Simulation summary

1. Li2CeS3 [C2/c]: r2SCAN meta-GGA ratio of bulk to shear moduli (K/G) 1.92, longitudinal wave velocity 4.77 km s⁻¹, shear wave velocity 2.64 km s⁻¹, mean sound velocity vm 2.95 km s⁻¹, T_Debye 322 K, minimum lattice thermal conductivity κ_min 0.75 W m⁻¹ K⁻¹
2. Ti2AgC [R-3m]: r2SCAN meta-GGA (remark: metallic, and in good metals electrons carry most of the heat) ratio of bulk to shear moduli (K/G) 1.77, longitudinal wave velocity 6.04 km s⁻¹, shear wave velocity 3.43 km s⁻¹, mean sound velocity vm 3.81 km s⁻¹, T_Debye 469 K, minimum lattice thermal conductivity κ_min 1.2 W m⁻¹ K⁻¹
3. Ca5Ge3H [I4/mcm]: r2SCAN meta-GGA (remark: metallic, and in good metals electrons carry most of the heat) ratio of bulk to shear moduli (K/G) 1.38, longitudinal wave velocity 5.27 km s⁻¹, shear wave velocity 3.20 km s⁻¹, mean sound velocity vm 3.53 km s⁻¹, T_Debye 365 K, minimum lattice thermal conductivity κ_min 0.78 W m⁻¹ K⁻¹
4. Gd2ZnO4 [C2/m]: r2SCAN meta-GGA ratio of bulk to shear moduli (K/G) 2.39, longitudinal wave velocity 5.22 km s⁻¹, shear wave velocity 2.71 km s⁻¹, mean sound velocity vm 3.03 km s⁻¹, T_Debye 368 K, minimum lattice thermal conductivity κ_min 0.98 W m⁻¹ K⁻¹